{"formula": "cubic Cu", "sg": "Fm3̄m", "case": "Cl adatom on the (100) surface, surface: vicinal (9 1̄ 1) (no reconstruction), step-edge direction: [011], terrace width: 11.4 Å, coverage: 1 Cl per 7.6 Å of step, adsorption site: step, coordination: 2 Cu (step edge) + 2 Cu (terrace)", "xc": "DFT-PBEsol", "height h above the ideal (unrelaxed) step edge [Å]": 1.60, "lateral offset from the unrelaxed step edge toward the lower terrace [Å]": -1.15, "d_min(Cl-Cu) [Å]": 2.37}
{"formula": "hexagonal Ru", "sg": "P6₃/mmc", "case": "O adatom on the (0001) surface, close-packed type A step with a fourfold microfacet, unreconstructed (011̄9) vicinal slab, step types alternating between A and B, terraces of mean width 10.5 Å, 8.1 Å of step length per O atom, step-bound O in 1-fold coordination with step-edge Ru", "xc": "DFT-PBEsol", "height h above the ideal (unrelaxed) step edge [Å]": 1.43, "lateral offset from the unrelaxed step edge toward the lower terrace [Å]": 0.85, "d_min(O-Ru) [Å]": 1.70}